LuInO3 (Pnma)
functional: r2SCAN
energy of formation: -2.78 eV per atom